DFT results

CdN₂RbSc [P4̄m2] | MACE-MPA-0 (machine-learned potential) | min. optical phonon freq. at Γ (imag. as negative) 39.72 cm⁻¹
Ge₂PbSi₁₆Sn [Pm] | PBE | shortest Ge–X distance (X in the first shell) 2.422 Å | distance from germanium to the furthest atom in its first coordination sphere 2.432 Å